Task: estimate the r2SCAN with HSE06 band edges result for a Ta₅Si₃/6H-SiC (000-1) Schottky contact (remark: this method failed its lab check).
Answer: electron barrier 1.35 eV and hole barrier 1.56 eV

Task: estimate the r2SCAN+rVV10 with HSE06 band edges result for P6/mmm MgB2(10-11) on Pnma YScO3(100) (remark: this method failed a lab check: a barrier's change between two metals on one substrate).
Answer: electron barrier 2.22 eV and hole barrier 4.08 eV

Task: estimate the r2SCAN+rVV10 with HSE06 band edges result for C2/m TaSb2(10-1) on Pnma MoO3(100) (remark: this method failed a lab check: a barrier's change between two metals on one substrate).
Answer: electron barrier 0.29 eV and hole barrier 2.92 eV

Q: What does r2SCAN+rVV10 with HSE06 band edges give for a V₈N (100) (P4₂/mnm) contact on NdOCl (001) (P4/nmm) (remark: this method failed a lab check: a barrier's change between two metals on one substrate; 4f levels left out)?
A: The electron barrier is 1.61 eV and the hole barrier is 4.33 eV.

Q: What does r2SCAN+rVV10 with HSE06 band edges give for a NiAs (10-10) (P6₃/mmc) contact on GeO₂ (10-11) (P3₁21) (remark: this method failed a lab check: a barrier's change between two metals on one substrate)?
A: The electron barrier is 1.38 eV and the hole barrier is 4.05 eV.

Task: estimate the r2SCAN with HSE06 band edges result for a Pt₃Te₄/4H-SiC (000-1) Schottky contact (remark: this method failed its lab check).
Answer: electron barrier 1.52 eV and hole barrier 1.61 eV

Task: estimate the r2SCAN with HSE06 band edges result for a VNi₂Ga/6H-SiC (000-1) Schottky contact (remark: this method failed its lab check).
Answer: electron barrier 1.25 eV and hole barrier 1.66 eV

Q: What does r2SCAN with HSE06 band edges give for a TiNi₃/In₂AsP (110) Schottky contact (remark: this method failed its lab check)?
A: The electron barrier is -0.08 eV and the hole barrier is 0.84 eV.

Q: What does r2SCAN+rVV10 with HSE06 band edges give for a TaP (101) (I4₁md) contact on InAs (110) (F-43m) (remark: this method failed a lab check: a barrier's change between two metals on one substrate)?
A: The electron barrier is -0.33 eV and the hole barrier is 0.62 eV.

Task: estimate the r2SCAN with HSE06 band edges result for Rh2Sb on 3C-SiC(110) (remark: this method failed its lab check).
Answer: electron barrier 1.01 eV and hole barrier 1.21 eV

Q: What does r2SCAN+rVV10 with HSE06 band edges give for a Nb (111) (Im-3m) contact on In₄Sn₃O₁₂ (001) (P-1) (remark: this method failed a lab check: a barrier's change between two metals on one substrate)?
A: The electron barrier is -0.80 eV and the hole barrier is 3.58 eV.

Q: What does r2SCAN with HSE06 band edges give for a TaNi₂Ga/AlP (001) Schottky contact (remark: this method failed its lab check)?
A: The electron barrier is 0.77 eV and the hole barrier is 1.49 eV.